First-principles data

compound, case, theory, density of states within about 0.4 eV of the Fermi level [states/eV per atom]
zinc-blende tantalum(IV) carbide, "neutral Vac_C, periodic cell with 32 atoms", GGA-PBE, 0.456